First-principles data

ωB97M-V//ωB97X-D3(BJ) run on gas-phase dissociative electron attachment e⁻ + Mg(NH2)(OtBu) → Mg(OtBu)⁻ + NH2 (remark: not checked against measurements) finished: minimum energy thermochemically required for the reaction at 0 K = 2.31 eV
ωB97M-V//ωB97X-D3(BJ) run on gas-phase dissociative ionization e⁻ + TiCl2(OMe)2 → TiCl2(OMe) + OCH3⁺ (rearranged) + 2 e⁻ (remark: not checked against measurements) finished: minimum energy thermochemically required for the reaction at 0 K = 10.96 eV
RPBE//rev-vdW-DF2 run on elementary step SiCl2SiCl3* + * → SiCl3* + SiCl2* on Si-terminated NiSi2(111) (remark: further bonds break past the saddle) finished: forward activation barrier from the adsorbed reactant = 0.89 eV
HSE06-D3(BJ)//r2SCAN+rVV10 run on F-terminated β-Ga2O3(010) (11.6 F/nm²), reaction Ga* + 3 F* + 3 SiI4(g) → Ga vacancy + GaI3(g) + 3 SiFI3(g) at a top Ga atom (originally bonded to 3 F and 2 O), 1.37 nm² supercell (remark: r2SCAN+rVV10 missed its lab check on which materials etch; the surface is metastable, as it has a lower form) finished: overall ΔE per removed atom = 1.18 eV
r2SCAN + a wind-force scattering model run on HfSi2 (hafnium disilicide) (#63), exchange of a host Hf atom with a neighboring Hf vacancy, d = 3.66 Å, Δ(x, y, z) = (-1, 0, 0) in fractional coordinates (remark: this method missed its lab check; another atom leaves its site on the way; its sign is often wrong in transition metals) finished: electromigration wind-force coefficient K, Z*_wind × ρ, with j parallel to the jump vector (negative = force in the direction of electron flow) = -195 uOhm cm
B2GP-PLYP-D3(BJ)//ωB97X-D3(BJ) run on gas-phase dissociative electron attachment e⁻ + InMe2(SiCl3) → InMe2⁻ + SiCl3 (remark: not checked against measurements) finished: minimum energy thermochemically required for the reaction at 0 K = 1.61 eV
TASK run on interstitial H near the interface of SiO2 with GaN of either polarity, site in GaN, distance to interface 1 = 5.0 Å, GaN(0001) of Ga polarity next to SiO2, q = +1: bound to 1 N, q = -1: bound to 3 Ga (remark: one site in one model; the same calculation in HSE06 missed its lab check) finished: effective correlation energy U (negative for negative-U behavior), charge state 0 = -2.21 eV
rev-vdW-DF2 run on formation of cyclo[C(CH2CH3)CH2CH2CH2CH2CH]* and H* from cyclo[C(CH2CH3)CH2CH2CH2CH2CH2]* on the Mo(110) facet finished: d(C–H) at the transition state for the bond being cleaved = 1.49 Å, modulus of the imaginary harmonic frequency of the transition structure on a rigid slab = 754 cm⁻¹, Q_ads^TS (Bader, net) = -0.52 e, ZPE(TS) − ZPE(reactant state) = -0.11 eV
ωB97M-V//PBE0-D3(BJ) run on gaseous BiI2 finished: spin multiplicity of the lowest-energy spin state = 2
PBE0-D3(BJ)//ωB97X-D3(BJ) run on the gas-phase ion-pair formation e⁻ + WCl5(SH) → WCl4(SH)⁺ (rearranged) + Cl⁻ + e⁻ (remark: not checked against measurements) finished: minimum energy thermochemically required for the reaction at 0 K = 6.46 eV
DFT-PBEsol run on low quartz (silica), Zn_{i} center, lowest-energy structure on the migration pathway (remark: not checked against measurements) finished: V_rel (q = +2, EF = VBM) = 2.8 Å^3, relaxation volume for q = +2, EF at the CBM = 27.8 Å^3
rev-vdW-DF2 run on reaction RuO2* → RuO* + O* on Ru/Si-terminated CsCl-type RuSi(110) (remark: this method missed its lab check; the surface itself rearranges; the barrier may be too low, as DFT didn't follow the whole path; the barrier may be far too high, as the path may not begin at the reactant's lowest pose) finished: forward activation barrier from the adsorbed reactant = 1.41 eV
r2SCAN+rVV10 run on HfO2 in the polar orthorhombic Pca2_1 phase, (101) film, biaxial strain ε = -2%, uniform switching, spacer layer becoming polar and polar layer becoming spacer finished: volume per cation at the transition state = 33.82 Å^3, theoretical band gap (at the transition state) = 5.2 eV
PBE0-D3(BJ)//ωB97X-D3(BJ) run on the gas-phase dissociative electron attachment e⁻ + AlFBr2 → AlFBr⁻ + Br (remark: not checked against measurements) finished: minimum energy thermochemically required for the reaction at 0 K = 1.94 eV
r2SCAN+rVV10 run on AlN(10-10), with one NH2 on each top Al and one H on each top N, after replacing 1.1 NH2 per nm² by Cl, 0.93 nm² cell finished: mean net atomic charge (Bader) of added Cl with 1 Al neighbours = -0.84 e, mean Cl-Al bond distance for added Cl coordinated to 1 Al = 2.181 Å
scalar-relativistic MP2 run on single gas-phase pair of neutral As and Pd atoms, lowest potential curve found, separated-atom asymptote set to zero (remark: not checked against measurements) finished: interatomic potential at 1.6 Å = 6.624 eV, interatomic potential at 1.8 Å = 0.465 eV, interatomic potential at 2 Å = -1.446 eV, interatomic potential at 2.2 Å = -1.679 eV